Computed values

ordered InSe0.75S0.25 (space group #31) by r2SCAN+D4 -> effective mass of electrons 0.12 m₀